CsRbSnBrCl3I2 (space group C2, #5) by HSE06 hybrid DFT => average distance from Cs to its 12 nearest neighbors 3.970 Å, average distance from Rb to its 12 nearest neighbors 3.969 Å